Computed values

formula & symmetry & system & functional & band gap of the bands used, in HSE06 with spin-orbit coupling [eV] \\
\hline
ordered HgAs$_{0.5}$P$_{1.5}$ & Pc & temperature: 600, bands: hse06, carriers: holes, doping: 19 & r2SCAN's bands fitted to HSE06's (with spin-orbit coupling) & 1.60 \\
YScTe$_2$SeS & P1 & temperature: 600, bands: hse06, carriers: holes, doping: 19 & r2SCAN's bands fitted to HSE06's (with spin-orbit coupling) & 0.67 \\